Simulation summary

montroydite (HgO) (Pnma) was studied in DSH, where its computed minimum direct energy gap equals 3.705 eV.
Within TASK, chromous oxide (P42/mmc) is found to have a maximum spin magnetic moment on a single atom of 3.567 μ_B.
Within rev-vdW-DF2, CuP2CrSe6 (C2) is found to have a computed energy gap of 0.4 eV.
Within PET-MAD-S 1.6 (machine-learned potential), L10 TiRh (uniaxial [001] strain of +1.5%) is found to have an elastic strain energy of 0.993 meV atom⁻¹ and a uniaxial tensile stress (negative in compression) of 1.503 GPa.
methane (I-43m) was studied in rVV10 (remark: doubtful), where its harmonic average of the effective mass of holes over crystal directions equals 1.925 m0.
Within LDA, SrS3 (Aea2) (+2.4% biaxial strain in the (001) plane) is found to have a mean atomic volume of 24 Å^3/atom.
Within PBEsol, TiIr7 (Fm-3m) is found to have a density of electronic states g(E) within roughly 0.2 eV on either side of the Fermi level of 0.739 states/eV per atom, a G_VRH of 220.3 GPa, a VRH-averaged elastic modulus E of 548.2 GPa, a C11 of 581.9 GPa, a C12 of 245.0 GPa and a C44 of 263.6 GPa.
Ir2NiCuAl2 (P4mm) (uniaxial [110] strain of -1.2%) was studied in MACE-MPA-0 (machine-learned potential), where its elastic strain energy equals 1.436 meV atom⁻¹ and its uniaxial tensile stress (negative in compression) equals -2.945 GPa.